Calculated properties

Compound  Case  Functional  Remark  X-ray absorption cross section at the single peak of the oxygen K edge [Mb]
amorphous InGaZnO4 of low density (4.75 g/cm³)  O atom (neighbours Ga at 1.84 Å (which has 4 O), Ga at 1.89 Å (4 O), Ga at 1.92 Å (4 O)), defect-free, quenched sample 7, 1 eV broadening, energy scale calibrated to ZnO's measured peak  r2SCAN with a full core hole  not checked against measurements; a learned potential made the glass  1.29